DFT results

Formula & System & Functional & Remark & Integrated IR absorption intensity per cell, summed over both in-plane polarisations [km/mol] \\
\hline
α-cristobalite SiO2(101) with 4.9 single silanols per nm² & band of the bend of OH bonded to Si (the 2nd highest in wavenumber of 3 such; 2 modes per cell) at the reacting site after the step Si-O-H* + HfCl4 → Si-O-HfCl3* + HCl (earlier: SiCl4 binds at O-H and loses Cl as HCl, then H2O replaces the grafted group's Cl with OH, releasing HCl (three times)), 1.6 nm² cell & DFT (PBEsol) & not checked against measurements; the product may have lower forms; rough, from few k-points & 360 \\